Calculated properties

[r2SCAN+U] MnGeF6 (Fm-3m): conduction-band effective mass = 0.56 m_e
[DFT-r2SCAN] Na3ZrV2Se6 (C2/m): conduction-band effective mass = 35.00 m_e
[r2SCAN+rVV10] C3H2CuN7 (P21/c): conduction-band effective mass = 6.50 m_e
[r2SCAN+rVV10] Br₂IIn (P1̄, #2): conduction-band effective mass = 0.94 m_e